Simulation summary

* Pca21-phase ZrO2 with Ge on 6.25% of cation sites, the Ge dopants taking adjacent cation planes normal to the polar phase's c axis in succession, stress-free, Zr30Ge2O64 cell, uniform polarization reversal with oxygen crossing the cation planes, through Pbcm: PBEsol (remark: not checked against measurements) transition-state energy for polarization switching, relative to the initial polar state 146.7 meV per formula unit, energy difference between the reversed and initial states at fixed dopant positions 0.0 meV per formula unit, c-axis spontaneous polarization, half the polarization change on switching 75.9 μC/cm²
* polar o-HfO2 co-doped on the cation sublattice with In (12.5%) and Ta (12.5%), stress-free, one quasi-random Hf24In4Ta4O64 cell, lowest unconstrained path found for polarization reversal in 32 formula units: HSE06 on r2SCAN+rVV10 geometries (remark: not checked against measurements; the saddle is unconfirmed) transition-state energy for polarization switching, relative to the initial polar state 10.9 meV per formula unit
* wz-AlN with a cation-site Lu concentration of 16.7%, (0001) film at -3% biaxial strain, one quasi-random Al40Lu8N48 cell, lowest unconstrained path found for polarization reversal in 48 formula units: r2SCAN (remark: not checked against measurements) transition-state energy for polarization switching, relative to the initial polar state 78.8 meV per formula unit
* vacancy-compensated Ca-doped Pca2₁ Hf0.5Zr0.5O2, Ca on 3.12% of cation sites and vacancies on 1.56% of O sites, (001) film at -2% biaxial strain, one quasi-random Zr16Hf15CaO63 cell, uniform polarization reversal with the polar and spacer layers swapping roles: r2SCAN (remark: not checked against measurements) transition-state energy for polarization switching, relative to the initial polar state 59.2 meV per formula unit, energy difference between the reversed and initial states at fixed dopant positions 22.8 meV per formula unit, c-axis spontaneous polarization, half the polarization change on switching 53.8 μC/cm²